Relaxed structures from a DFT study of the reaction O-H* + Al(acac)3 → O-Al(acac)2* + Hacac (first ligand exchange) on hydroxylated α-Al2O3(0001), with 15.3 bridging OH per nm²

They can include metastable forms, forms that only their symmetry keeps from distorting, and reference structures, such as a clean host or a free molecule. Many lattices were held, and may come from another functional. Learned potentials proposed many of the starting structures, and made any amorphous part.

A slab (50 Al, 15 C, 42 H and 90 O atoms), relaxed in r2SCAN+rVV10 with the first 35 atoms held:
197
Lattice="12.5758 0 0 -6.2879 10.891 0 0 0 27.5" pbc="T T F"
Al 0.001 0 6
Al 8.085 1.556 6
Al 3.594 3.112 6
Al -0.897 4.668 6
Al 7.187 6.224 6
Al 2.696 7.78 6
Al -1.796 9.335 6
O 11.002 0.59 6.137
O 1.299 1.069 6.137
O 3.871 1.453 6.137
O 6.511 2.146 6.137
O 9.383 2.625 6.137
O -0.621 3.009 6.137
O 2.019 3.702 6.137
O 4.892 4.181 6.137
O 7.464 4.565 6.137
O -2.472 5.258 6.137
O 0.401 5.737 6.137
O 2.972 6.121 6.137
O 5.612 6.814 6.137
O -4.091 7.293 6.137
O -1.519 7.677 6.137
O 1.121 8.369 6.137
O 3.994 8.848 6.137
O 6.565 9.233 6.137
O -3.37 9.925 6.137
O -0.498 10.404 6.137
O 2.074 10.789 6.137
Al 5.391 1.038 7.002
Al 0.899 2.594 7.002
Al 8.984 4.149 7.002
Al 4.492 5.705 7.002
Al 0.001 7.261 7.002
Al -4.491 8.817 7.002
Al 3.594 10.373 7.002
Al 2.695 0.519 7.282
Al 10.78 2.073 7.28
Al 6.29 3.63 7.281
Al 1.798 5.186 7.279
Al -2.695 6.743 7.276
Al 5.391 8.299 7.281
Al 0.9 9.855 7.278
O 4.277 0.069 8.279
O 6.789 0.557 8.277
O 9.601 0.929 8.277
O -0.214 1.623 8.276
O 2.295 2.123 8.287
O 5.111 2.493 8.286
O 7.871 3.175 8.279
O 10.378 3.668 8.272
O 0.62 4.044 8.283
O 3.382 4.729 8.282
O 5.887 5.221 8.283
O 8.698 5.597 8.275
O -1.12 6.292 8.268
O 1.397 6.782 8.274
O 4.209 7.152 8.279
O 6.971 7.845 8.277
O -3.094 8.339 8.275
O -0.285 8.713 8.277
O 2.481 9.4 8.277
O 4.993 9.892 8.279
O -4.773 10.267 8.276
Al -0.908 4.666 9.14
Al 7.189 6.222 9.147
Al 2.695 7.778 9.149
Al 0.004 0.002 9.152
Al 8.091 1.549 9.152
Al 3.6 3.111 9.16
Al -1.8 9.338 9.151
Al 5.391 1.036 9.612
Al 0.901 2.595 9.615
Al 8.977 4.141 9.608
Al 4.495 5.705 9.612
Al -0.012 7.277 9.592
Al -4.492 8.818 9.607
Al 3.599 10.366 9.61
O 3.86 1.679 10.449
O 0.174 5.637 10.422
O 8.37 0.112 10.465
O 11.19 0.474 10.465
O 1.115 0.958 10.454
O 6.709 2.026 10.461
O 9.202 2.513 10.465
O -0.625 3.23 10.452
O 2.226 3.628 10.496
O 4.691 4.092 10.514
O 7.461 4.781 10.462
O -2.298 5.14 10.458
O 2.965 6.312 10.453
O 5.808 6.701 10.458
O 8.302 7.184 10.458
O -1.521 7.902 10.457
O 1.311 8.249 10.456
O 3.808 8.727 10.46
O 6.567 9.454 10.463
O -3.183 9.809 10.464
O -0.678 10.296 10.463
Al 1.711 5.215 11.298
Al 2.701 0.51 11.4
Al 10.785 2.069 11.4
Al 6.301 3.611 11.396
Al -2.691 6.735 11.377
Al 5.396 8.297 11.395
Al 0.909 9.84 11.384
Al -0.011 0.018 11.718
Al 8.075 1.563 11.719
Al 3.594 3.102 11.744
Al -0.932 4.668 11.715
Al 7.169 6.237 11.705
Al 2.692 7.777 11.722
Al -1.811 9.352 11.718
O 2.429 1.995 12.537
O 5.156 2.592 12.514
O 0.651 4.231 12.516
O 1.58 6.615 12.523
O 4.237 7.335 12.522
O 6.967 0.424 12.623
O 9.612 1.099 12.583
O -0.404 1.544 12.611
H 0.329 2.187 12.598
O 7.685 3.095 12.627
O -2.037 3.545 12.608
H 8.45 3.701 12.627
O 6.045 5.106 12.606
O 8.703 5.766 12.565
O -1.32 6.199 12.61
H -0.567 6.816 12.633
O 6.784 7.764 12.618
O -2.929 8.211 12.613
H 7.538 8.383 12.622
O -0.269 8.865 12.566
O 2.275 9.296 12.63
O 5.135 9.79 12.589
O -4.764 10.421 12.566
O -2.22 10.861 12.623
H 4.792 0.619 12.663
H 3.045 9.894 12.654
H 4.146 5.102 12.804
O 3.371 4.529 13.013
H 7.414 0.106 13.414
H 6.445 4.826 13.436
H 1.744 6.308 13.428
H -2.493 7.909 13.416
H 5.44 9.493 13.449
H 9.788 1.43 13.465
H 2.483 1.977 13.502
H 5.247 2.756 13.46
H -1.652 3.393 13.489
H 0.716 4.425 13.463
H 8.848 6.067 13.463
H 4.378 7.212 13.465
H -0.124 9.165 13.465
H -4.562 10.703 13.459
H 0.279 1.394 14.806
H 6.462 7.921 14.804
H 7.387 2.446 14.902
Al 3.323 4.535 14.946
O 1.729 5.483 14.924
O -0.684 3.985 15.05
O 4.406 6.103 15.019
O 2.393 2.906 15.062
O 4.911 3.496 15.1
H 9.436 4.555 15.088
H 2.125 8.099 15.196
C -1.101 5.042 15.542
H 1.543 0.423 15.593
C 5.536 6.225 15.607
C 0.848 1.261 15.733
C 6.007 3.821 15.674
H -2.924 6.229 15.697
C 1.052 6.321 15.659
C -2.59 5.19 15.785
C 6.043 7.619 15.776
C 6.982 2.711 15.889
C 1.646 2.491 16.017
C 6.327 5.14 16.005
C -0.28 6.149 15.951
H 5.217 8.292 16.02
C 1.779 7.56 16.088
H 6.463 1.836 16.285
H 7.803 3 16.545
H 7.268 5.34 16.499
H -0.775 6.959 16.476
H 6.824 7.686 16.534
H 0.171 1.016 16.552
H 2.672 7.276 16.654
H 1.15 8.219 16.689
H 9.76 4.859 16.806
O 3.287 4.683 16.854
C 1.605 3.086 17.279
C 2.446 4.14 17.642
H 0.926 2.682 18.017
C 2.398 4.704 19.03
H 1.958 5.706 18.982
H 3.414 4.817 19.413
H 1.806 4.093 19.711

A slab (50 Al, 15 C, 42 H and 90 O atoms), relaxed in r2SCAN+rVV10 with the first 35 atoms held:
197
Lattice="12.5758 0 0 -6.2879 10.891 0 0 0 27.5" pbc="T T F"
Al 0.001 0 6
Al 8.085 1.556 6
Al 3.594 3.112 6
Al -0.897 4.668 6
Al 7.187 6.224 6
Al 2.696 7.78 6
Al -1.796 9.335 6
O 11.002 0.59 6.137
O 1.299 1.069 6.137
O 3.871 1.453 6.137
O 6.511 2.146 6.137
O 9.383 2.625 6.137
O -0.621 3.009 6.137
O 2.019 3.702 6.137
O 4.892 4.181 6.137
O 7.464 4.565 6.137
O -2.472 5.258 6.137
O 0.401 5.737 6.137
O 2.972 6.121 6.137
O 5.612 6.814 6.137
O -4.091 7.293 6.137
O -1.519 7.677 6.137
O 1.121 8.369 6.137
O 3.994 8.848 6.137
O 6.565 9.233 6.137
O -3.37 9.925 6.137
O -0.498 10.404 6.137
O 2.074 10.789 6.137
Al 5.391 1.038 7.002
Al 0.899 2.594 7.002
Al 8.984 4.149 7.002
Al 4.492 5.705 7.002
Al 0.001 7.261 7.002
Al -4.491 8.817 7.002
Al 3.594 10.373 7.002
Al 2.693 0.52 7.276
Al 10.78 2.075 7.28
Al 6.29 3.632 7.277
Al 1.797 5.187 7.283
Al -2.694 6.74 7.279
Al 5.392 8.298 7.28
Al 0.901 9.854 7.278
O 4.27 0.069 8.271
O 6.787 0.556 8.274
O 9.596 0.926 8.274
O -0.213 1.624 8.274
O 2.296 2.118 8.275
O 5.104 2.49 8.276
O 7.869 3.176 8.273
O 10.382 3.669 8.278
O 0.616 4.046 8.281
O 3.377 4.738 8.281
O 5.89 5.224 8.276
O 8.703 5.597 8.275
O -1.112 6.291 8.279
O 1.397 6.791 8.293
O 4.213 7.158 8.284
O 6.973 7.843 8.277
O -3.095 8.337 8.272
O -0.277 8.712 8.287
O 2.481 9.395 8.283
O 4.989 9.888 8.28
O -4.775 10.267 8.275
Al 0.001 0.001 9.149
Al 8.087 1.554 9.143
Al 7.192 6.219 9.149
Al -1.807 9.334 9.141
Al 3.589 3.116 9.152
Al -0.897 4.668 9.157
Al 2.708 7.78 9.165
Al 5.377 1.054 9.591
Al 0.892 2.594 9.61
Al 8.987 4.138 9.607
Al 4.496 5.709 9.612
Al 0.002 7.263 9.614
Al -4.5 8.814 9.607
Al 3.604 10.368 9.612
O 11.197 0.487 10.441
O 6.7 2.023 10.447
O 9.194 2.496 10.449
O -0.723 10.305 10.428
O 8.361 0.081 10.461
O 1.12 0.964 10.456
O 3.869 1.683 10.458
O -0.624 3.231 10.467
O 2.205 3.59 10.466
O 4.71 4.076 10.466
O 7.472 4.78 10.459
O -2.287 5.139 10.464
O 0.211 5.633 10.467
O 2.968 6.348 10.457
O 5.811 6.695 10.46
O 8.307 7.183 10.456
O -1.524 7.899 10.454
O 1.325 8.284 10.517
O 3.791 8.748 10.502
O 6.566 9.452 10.457
O -3.192 9.808 10.464
Al 0.813 9.882 11.307
Al 2.699 0.523 11.38
Al 10.776 2.052 11.406
Al 6.303 3.615 11.375
Al 1.795 5.187 11.377
Al -2.691 6.731 11.375
Al 5.415 8.291 11.419
Al -0.007 0.013 11.711
Al 8.08 1.55 11.71
Al 3.58 3.138 11.723
Al -0.926 4.657 11.732
Al 7.173 6.233 11.713
Al -1.836 9.347 11.716
Al 2.71 7.794 11.756
O 6.951 0.396 12.528
O 4.261 7.273 12.531
O -0.263 8.894 12.51
O 5.159 9.776 12.529
H 4.846 0.591 12.617
O 9.607 1.066 12.555
O -0.411 1.532 12.612
O 2.465 2.003 12.616
H 0.324 2.17 12.637
O 5.126 2.646 12.559
O 7.672 3.076 12.609
O 10.506 3.541 12.577
H 8.447 3.669 12.622
O 0.631 4.215 12.564
O 3.175 4.666 12.618
O 6.071 5.086 12.621
H 3.916 5.301 12.604
O 8.715 5.772 12.576
O -1.306 6.205 12.615
O 1.546 6.677 12.59
H -0.537 6.805 12.579
O 6.784 7.742 12.627
O -2.929 8.211 12.62
O -4.745 10.438 12.552
O -2.207 10.878 12.618
H 7.51 8.386 12.67
H 3.082 9.961 12.765
O 2.449 9.24 12.999
H 7.268 0.182 13.421
H 2.891 1.689 13.42
H 6.537 4.763 13.4
H 1.87 6.354 13.436
H -2.506 7.933 13.437
H 9.687 1.31 13.493
H 5.331 2.883 13.465
H 10.619 3.261 13.496
H 0.797 4.433 13.483
H 8.805 6.143 13.455
H 4.415 7.429 13.468
H -0.075 8.977 13.452
H 5.071 9.722 13.49
H -4.609 10.702 13.462
H -0.383 0.95 14.761
H -1.335 6.511 14.789
H 4.337 5.141 14.909
Al 2.429 9.209 14.949
O 7.982 0.017 14.957
O 9.763 2.278 15.043
O 0.755 8.346 15.029
O 4.165 9.919 15.036
O 3.279 7.516 15.085
H 9.542 4.754 15.186
H -0.948 10.816 15.312
H -5.847 10.435 15.45
C 8.754 2.798 15.548
H 7.797 4.752 15.591
C 2.818 6.44 15.596
C 0.487 7.212 15.554
C 12.296 0.343 15.669
C 7.245 0.791 15.695
C -0.957 6.896 15.75
C 8.768 4.293 15.801
C 3.818 5.357 15.849
C 1.46 6.256 15.878
C 7.569 2.103 15.961
H -1.51 7.804 16.005
C 4.696 10.6 15.983
C 5.946 0.217 16.178
H 3.356 4.445 16.227
H 1.139 5.322 16.321
H 0.093 0.947 16.495
H 6.828 2.688 16.498
H -1.112 6.13 16.51
H 4.561 5.723 16.565
H -0.143 10.195 16.748
H 5.385 0.925 16.79
H 8.996 4.483 16.856
O 2.329 9.243 16.865
C 4.135 10.709 17.257
C 2.994 10.002 17.643
H 10.929 0.433 17.99
C 2.486 10.096 19.05
H 1.494 10.558 19.034
H 2.366 9.091 19.461
H 3.141 10.684 19.693

A slab (50 Al, 15 C, 42 H and 90 O atoms), relaxed in r2SCAN+rVV10 with the first 35 atoms held:
197
Lattice="12.5758 0 0 -6.2879 10.891 0 0 0 27.5" pbc="T T F"
Al 0.001 0 6
Al 8.085 1.556 6
Al 3.594 3.112 6
Al -0.897 4.668 6
Al 7.187 6.224 6
Al 2.696 7.78 6
Al -1.796 9.335 6
O 11.002 0.59 6.137
O 1.299 1.069 6.137
O 3.871 1.453 6.137
O 6.511 2.146 6.137
O 9.383 2.625 6.137
O -0.621 3.009 6.137
O 2.019 3.702 6.137
O 4.892 4.181 6.137
O 7.464 4.565 6.137
O -2.472 5.258 6.137
O 0.401 5.737 6.137
O 2.972 6.121 6.137
O 5.612 6.814 6.137
O -4.091 7.293 6.137
O -1.519 7.677 6.137
O 1.121 8.369 6.137
O 3.994 8.848 6.137
O 6.565 9.233 6.137
O -3.37 9.925 6.137
O -0.498 10.404 6.137
O 2.074 10.789 6.137
Al 5.391 1.038 7.002
Al 0.899 2.594 7.002
Al 8.984 4.149 7.002
Al 4.492 5.705 7.002
Al 0.001 7.261 7.002
Al -4.491 8.817 7.002
Al 3.594 10.373 7.002
Al 2.694 0.519 7.277
Al 10.78 2.075 7.28
Al 6.29 3.632 7.278
Al 1.798 5.186 7.282
Al -2.694 6.741 7.28
Al 5.392 8.298 7.28
Al 0.901 9.855 7.279
O 4.27 0.068 8.271
O 6.788 0.558 8.277
O 9.595 0.928 8.277
O -0.215 1.622 8.273
O 2.297 2.114 8.274
O 5.106 2.488 8.278
O 7.868 3.179 8.276
O 10.382 3.671 8.277
O 0.619 4.045 8.275
O 3.38 4.735 8.279
O 5.891 5.225 8.276
O 8.703 5.599 8.277
O -1.111 6.291 8.28
O 1.398 6.791 8.288
O 4.213 7.159 8.284
O 6.972 7.843 8.278
O -3.094 8.336 8.274
O -0.277 8.712 8.286
O 2.481 9.396 8.284
O 4.986 9.887 8.279
O -4.777 10.264 8.277
Al -1.807 9.335 9.139
Al 6.286 10.889 9.148
Al 8.086 1.56 9.151
Al 3.59 3.112 9.151
Al -0.892 4.667 9.153
Al 7.191 6.219 9.151
Al 2.707 7.778 9.158
Al 5.379 1.055 9.594
Al 0.897 2.587 9.606
Al 8.988 4.148 9.61
Al 4.497 5.702 9.611
Al 0.004 7.26 9.611
Al -4.505 8.815 9.611
Al 3.598 10.371 9.612
O 11.191 0.484 10.444
O 2.964 6.338 10.446
O -0.716 10.307 10.428
O 8.358 0.087 10.462
O 1.115 0.954 10.45
O 3.869 1.673 10.464
O 6.702 2.022 10.461
O 9.194 2.512 10.455
O -0.616 3.239 10.453
O 2.211 3.581 10.458
O 4.714 4.07 10.465
O 7.472 4.786 10.46
O -2.282 5.147 10.467
O 0.218 5.63 10.461
O 5.809 6.695 10.459
O 8.307 7.187 10.462
O -1.516 7.903 10.46
O 1.325 8.282 10.505
O 3.785 8.754 10.513
O 6.545 9.447 10.457
O -3.194 9.806 10.469
Al 0.831 9.881 11.293
Al 2.681 0.509 11.4
Al 10.792 2.087 11.386
Al 6.306 3.62 11.382
Al 1.804 5.163 11.384
Al -2.689 6.738 11.385
Al 5.395 8.284 11.417
Al 12.547 0.012 11.705
Al 8.095 1.557 11.73
Al 3.585 3.122 11.718
Al -0.909 4.685 11.728
Al 7.172 6.242 11.716
Al 2.694 7.743 11.74
Al -1.825 9.349 11.709
O 6.998 0.382 12.546
O 4.254 7.255 12.521
O -0.24 8.896 12.52
O -4.781 10.427 12.549
H 4.82 0.634 12.583
O 9.634 1.225 12.558
O -0.405 1.546 12.588
O 2.45 1.994 12.597
H 0.355 2.153 12.608
O 5.125 2.639 12.573
O 7.662 3.081 12.62
O -2.047 3.583 12.59
O 0.633 4.191 12.557
O 3.174 4.635 12.621
O 6.072 5.095 12.621
O 8.715 5.782 12.574
O -1.296 6.223 12.622
O 1.529 6.635 12.551
H -0.537 6.834 12.592
O 6.781 7.774 12.609
O -2.914 8.223 12.627
H 7.513 8.415 12.628
O 5.094 9.798 12.596
O -2.197 10.88 12.615
H 8.445 3.661 12.655
H 3.901 5.283 12.657
H 3.311 9.623 12.832
O 2.462 9.148 13.015
H 9.925 0.554 13.178
H 2.794 1.69 13.441
H -1.779 3.186 13.425
H 6.53 4.782 13.407
H -2.485 7.935 13.439
H -0.084 9.219 13.41
H 7.102 0.189 13.486
H 5.265 2.968 13.462
H 0.847 4.425 13.46
H 8.855 6.091 13.47
H 1.744 6.487 13.479
H 4.355 7.468 13.462
H 5.381 9.717 13.524
H -4.782 10.551 13.505
H -0.663 5.636 14.82
H 6.498 7.635 14.839
H 4.487 0.131 14.891
O 3.435 10.674 14.908
H 8.222 1.994 15.042
H 1.168 2.329 15.012
Al 2.404 9.154 14.958
O 0.74 10.078 15.017
O 6.319 10.456 15.048
O 1.419 7.53 15.092
O 3.953 8.086 15.082
C -0.119 0.701 15.524
C 9.943 0.872 15.573
H 5.778 6.213 15.573
C 0.273 7.343 15.613
C -0.333 9.713 15.635
H 2.012 0.927 15.714
C 1.115 1.547 15.779
C -0.172 5.923 15.761
C 6.046 7.259 15.764
C 11.211 1.33 15.86
H 0.691 5.274 15.925
C -1.35 10.779 15.864
C 8.743 1.684 15.957
C 4.796 8.021 16.046
C -0.59 8.39 15.978
H 5.426 0.79 16.243
H -1.298 2.298 16.349
H 8.052 1.061 16.533
H 9.013 2.569 16.534
H -1.529 8.149 16.46
H -2.136 10.457 16.546
H -0.896 5.804 16.568
H 6.753 7.31 16.591
H 1.078 2.042 16.754
O 2.362 9.303 16.858
C 4.562 8.576 17.305
C 3.352 9.18 17.651
H 5.341 8.501 18.053
C 3.151 9.736 19.029
H 3.138 10.829 18.961
H 2.176 9.426 19.41
H 3.938 9.438 19.721

A slab (50 Al, 15 C, 42 H and 90 O atoms), relaxed in r2SCAN+rVV10 with the first 35 atoms held:
197
Lattice="12.5758 0 0 -6.2879 10.891 0 0 0 27.5" pbc="T T F"
Al 0.001 0 6
Al 8.085 1.556 6
Al 3.594 3.112 6
Al -0.897 4.668 6
Al 7.187 6.224 6
Al 2.696 7.78 6
Al -1.796 9.335 6
O 11.002 0.59 6.137
O 1.299 1.069 6.137
O 3.871 1.453 6.137
O 6.511 2.146 6.137
O 9.383 2.625 6.137
O -0.621 3.009 6.137
O 2.019 3.702 6.137
O 4.892 4.181 6.137
O 7.464 4.565 6.137
O -2.472 5.258 6.137
O 0.401 5.737 6.137
O 2.972 6.121 6.137
O 5.612 6.814 6.137
O -4.091 7.293 6.137
O -1.519 7.677 6.137
O 1.121 8.369 6.137
O 3.994 8.848 6.137
O 6.565 9.233 6.137
O -3.37 9.925 6.137
O -0.498 10.404 6.137
O 2.074 10.788 6.137
Al 5.39 1.038 7.002
Al 0.899 2.594 7.002
Al 8.984 4.149 7.002
Al 4.492 5.705 7.002
Al 0.001 7.261 7.002
Al -4.49 8.817 7.002
Al 3.594 10.373 7.002
Al 2.695 0.519 7.279
Al 10.78 2.075 7.279
Al 6.289 3.631 7.279
Al 1.797 5.187 7.28
Al -2.694 6.742 7.279
Al 5.39 8.298 7.28
Al 0.899 9.854 7.279
O 4.276 0.067 8.278
O 6.788 0.559 8.275
O 9.599 0.931 8.278
O -0.216 1.622 8.28
O 2.295 2.115 8.276
O 5.107 2.488 8.277
O 7.87 3.179 8.278
O 10.381 3.671 8.276
O 0.615 4.043 8.278
O 3.377 4.735 8.279
O 5.889 5.227 8.277
O 8.7 5.6 8.277
O -1.114 6.29 8.28
O 1.397 6.782 8.278
O 4.208 7.155 8.28
O 6.971 7.846 8.28
O -3.093 8.338 8.277
O -0.282 8.711 8.277
O 2.48 9.401 8.28
O 4.991 9.894 8.278
O -4.774 10.267 8.277
Al 0.002 0 9.149
Al 8.087 1.554 9.147
Al 3.592 3.111 9.148
Al 7.187 6.222 9.15
Al -1.794 9.335 9.148
Al -0.897 4.666 9.152
Al 2.695 7.777 9.153
Al 5.387 1.04 9.606
Al 0.896 2.595 9.61
Al 8.982 4.149 9.606
Al 4.487 5.706 9.608
Al -0.001 7.26 9.607
Al -4.492 8.818 9.607
Al 3.592 10.372 9.608
O 8.361 0.12 10.46
O 11.185 0.476 10.468
O 1.113 0.962 10.461
O 3.865 1.678 10.456
O 6.7 2.033 10.457
O 9.198 2.521 10.463
O -0.625 3.231 10.462
O 2.204 3.591 10.464
O 4.706 4.075 10.459
O 7.463 4.789 10.459
O -2.288 5.143 10.464
O 0.212 5.628 10.464
O 2.968 6.345 10.464
O 5.797 6.7 10.465
O 8.297 7.187 10.462
O -1.521 7.903 10.458
O 1.305 8.257 10.466
O 3.806 8.742 10.467
O 6.564 9.456 10.461
O -3.186 9.815 10.464
O -0.685 10.301 10.46
Al 2.697 0.521 11.389
Al 10.781 2.073 11.39
Al 6.292 3.629 11.375
Al 1.793 5.182 11.396
Al -2.694 6.74 11.378
Al 5.391 8.295 11.384
Al 0.899 9.853 11.38
Al 12.558 0.017 11.713
Al 8.063 1.575 11.711
Al 3.576 3.132 11.712
Al -0.919 4.68 11.722
Al 7.166 6.241 11.718
Al 2.672 7.797 11.724
Al -1.82 9.358 11.714
O 5.125 2.644 12.536
O 6.943 0.442 12.608
H 4.818 0.606 12.64
O 9.6 1.104 12.569
O -0.416 1.54 12.615
O 2.444 2.009 12.596
H 0.334 2.162 12.646
O 7.662 3.096 12.623
O -2.038 3.553 12.619
H 8.417 3.711 12.645
O 0.621 4.217 12.572
O 3.181 4.659 12.616
O 6.041 5.107 12.603
H 3.925 5.289 12.615
O 8.71 5.767 12.562
O -1.314 6.219 12.605
O 1.539 6.669 12.6
H -0.548 6.82 12.58
O 4.217 7.321 12.563
O 6.764 7.764 12.625
O -2.947 8.225 12.598
H 7.522 8.376 12.643
O -0.278 8.886 12.559
O 2.271 9.32 12.629
O 5.148 9.777 12.611
O -4.766 10.438 12.567
O -2.221 10.877 12.624
H 3.027 9.934 12.654
H 7.363 0.143 13.42
H 6.432 4.809 13.428
H -2.563 7.952 13.436
H 5.562 9.472 13.424
H 9.727 1.423 13.464
H 2.779 1.766 13.463
H 5.337 2.825 13.451
H -1.641 3.3 13.46
H 0.77 4.403 13.503
H 8.876 6.02 13.471
H 1.86 6.386 13.461
H 4.385 7.562 13.474
H -0.121 9.165 13.462
H -4.596 10.702 13.472
H 11.418 0.973 14.64
H 4.083 4.059 14.584
H -0.792 7.126 14.588
H 0.542 7.849 15.471
C 10.973 0.952 15.643
H 10.061 1.561 15.616
H 4.426 2.638 15.586
C 4.401 3.733 15.583
C -0.493 7.505 15.572
H 5.393 4.127 15.807
H -1.134 8.337 15.869
H 4.419 10.821 15.914
O -0.292 2.774 16.337
O 0.232 5.385 16.275
O 2.219 3.652 16.431
C -0.546 6.363 16.534
C -0.654 1.584 16.612
C 3.364 4.194 16.554
Al 0.666 3.962 17.436
C 3.676 5.177 17.502
H 4.677 5.589 17.507
C -1.434 6.395 17.616
C -0.216 0.868 17.734
H -2.063 7.266 17.741
H 5.714 10.747 17.874
O -0.885 4.263 18.46
C -1.583 5.325 18.504
C 2.757 5.624 18.456
O 1.139 2.584 18.619
O 1.566 5.19 18.555
C 0.675 1.401 18.67
H 4.191 6.987 19.341
H 2.497 7.542 19.333
H 9.315 4.498 19.511
H -3.224 6.283 19.547
C 3.153 6.675 19.451
C -2.618 5.378 19.588
H 2.239 0.513 19.801
C 1.147 0.568 19.824
H -5.558 10.453 19.813
H 2.99 6.29 20.461
H -2.116 5.319 20.558
H 0.875 1.068 20.757

A slab (50 Al, 10 C, 34 H and 88 O atoms), relaxed in r2SCAN+rVV10 with the first 35 atoms held:
182
Lattice="12.5758 0 0 -6.2879 10.891 0 0 0 27.5" pbc="T T F"
Al 0.001 0 6
Al 8.085 1.556 6
Al 3.594 3.112 6
Al -0.897 4.668 6
Al 7.187 6.224 6
Al 2.696 7.78 6
Al -1.796 9.335 6
O 11.002 0.59 6.137
O 1.299 1.069 6.137
O 3.871 1.453 6.137
O 6.511 2.146 6.137
O 9.383 2.625 6.137
O -0.621 3.009 6.137
O 2.019 3.702 6.137
O 4.892 4.181 6.137
O 7.464 4.565 6.137
O -2.472 5.258 6.137
O 0.401 5.737 6.137
O 2.972 6.121 6.137
O 5.612 6.814 6.137
O -4.091 7.293 6.137
O -1.519 7.677 6.137
O 1.121 8.369 6.137
O 3.994 8.848 6.137
O 6.565 9.233 6.137
O -3.37 9.925 6.137
O -0.498 10.404 6.137
O 2.074 10.789 6.137
Al 5.391 1.038 7.002
Al 0.899 2.594 7.002
Al 8.984 4.149 7.002
Al 4.492 5.705 7.002
Al 0.001 7.261 7.002
Al -4.491 8.817 7.002
Al 3.594 10.373 7.002
Al 2.696 0.52 7.28
Al 10.78 2.075 7.278
Al 6.288 3.631 7.278
Al 1.799 5.186 7.282
Al -2.693 6.742 7.277
Al 5.389 8.298 7.279
Al 0.9 9.854 7.277
O 4.277 0.066 8.278
O 6.789 0.559 8.275
O 9.6 0.932 8.277
O -0.217 1.622 8.278
O 2.295 2.118 8.285
O 5.108 2.489 8.279
O 7.87 3.179 8.277
O 10.381 3.672 8.275
O 0.619 4.041 8.281
O 3.376 4.73 8.282
O 5.886 5.224 8.276
O 8.699 5.601 8.274
O -1.113 6.29 8.279
O 1.398 6.779 8.279
O 4.205 7.152 8.279
O 6.971 7.848 8.276
O -3.091 8.338 8.276
O -0.28 8.711 8.275
O 2.479 9.402 8.276
O 4.991 9.894 8.277
O -4.773 10.268 8.279
Al 8.087 1.555 9.147
Al -0.894 4.666 9.149
Al 7.183 6.222 9.141
Al -1.789 9.333 9.143
Al 0 0.002 9.152
Al 3.597 3.111 9.163
Al 2.693 7.778 9.153
Al 5.389 1.044 9.605
Al 0.899 2.601 9.614
Al 8.979 4.152 9.602
Al 4.482 5.704 9.613
Al 0.007 7.251 9.61
Al -4.494 8.82 9.602
Al 3.591 10.368 9.605
O 8.365 0.123 10.462
O 11.182 0.473 10.47
O 1.104 0.963 10.461
O 3.868 1.679 10.455
O 6.7 2.035 10.46
O 9.196 2.522 10.458
O -0.63 3.226 10.457
O 2.206 3.596 10.5
O 4.692 4.079 10.474
O 7.463 4.792 10.453
O -2.291 5.147 10.459
O 0.208 5.618 10.464
O 2.963 6.319 10.477
O 5.803 6.707 10.451
O 8.309 7.19 10.453
O -1.51 7.905 10.461
O 1.309 8.259 10.455
O 3.801 8.737 10.453
O 6.563 9.456 10.461
O -3.182 9.812 10.46
O -0.679 10.305 10.463
Al 2.693 0.52 11.363
Al 10.775 2.069 11.375
Al 6.288 3.639 11.387
Al 1.793 5.171 11.447
Al -2.685 6.748 11.373
Al 5.382 8.292 11.388
Al 0.911 9.845 11.372
Al 12.55 0.002 11.724
Al 8.06 1.586 11.711
Al 3.576 3.152 11.747
Al -0.935 4.689 11.708
Al 7.19 6.249 11.699
Al 2.695 7.77 11.719
Al -1.813 9.361 11.707
O 5.137 2.64 12.531
O 6.028 5.147 12.545
O 1.506 6.677 12.547
O 6.971 0.434 12.635
H 4.809 0.633 12.593
O 9.599 1.113 12.577
O -0.415 1.541 12.62
O 2.443 1.975 12.589
H 0.34 2.157 12.587
O 7.655 3.104 12.619
O 10.521 3.552 12.604
O 0.577 4.208 12.573
O 8.721 5.768 12.552
O -1.324 6.216 12.621
H 4.449 6.411 12.591
H -0.551 6.81 12.622
O 4.234 7.36 12.593
O 6.796 7.777 12.601
O -2.928 8.228 12.611
H 7.541 8.404 12.597
O -0.278 8.905 12.587
O 2.291 9.309 12.612
O 5.116 9.772 12.586
H 3.07 9.896 12.629
O -4.764 10.425 12.557
O -2.214 10.884 12.618
H 8.395 3.734 12.651
O 3.154 4.596 12.776
H 7.483 0.116 13.387
H 2.803 1.633 13.412
H -1.633 3.285 13.424
H -2.487 7.909 13.404
H 5.378 9.392 13.428
H 9.723 1.464 13.46
H 5.332 2.832 13.452
H 0.715 4.36 13.512
H 6.177 4.958 13.475
H 8.894 6.013 13.461
H 1.65 6.525 13.489
H -0.194 9.312 13.451
H -4.581 10.673 13.464
Al 3.309 4.646 14.507
H 6.911 7.293 14.723
H 1.69 8.791 14.676
H 5.494 0.826 14.801
H -0.26 1.878 14.787
O 4.89 5.479 15.049
O 4.268 3.137 15.091
O 1.753 3.781 15.147
O 2.396 6.165 15.084
C 3.908 1.998 15.557
C 1.545 2.598 15.581
C 5.13 6.622 15.569
C 2.8 7.285 15.578
C 6.567 6.978 15.722
C 1.768 8.353 15.684
C 5.008 1.01 15.766
C 2.579 1.682 15.829
C 0.123 2.197 15.771
C 4.125 7.526 15.917
H 7.144 6.101 16.026
H 0.801 7.926 15.956
H -0.467 3.051 16.111
H 4.643 0.067 16.174
H 2.336 0.703 16.221
H 4.396 8.485 16.34
H 5.759 1.444 16.433
H 6.718 7.798 16.425
H 2.059 9.138 16.384
H 0.022 1.361 16.465
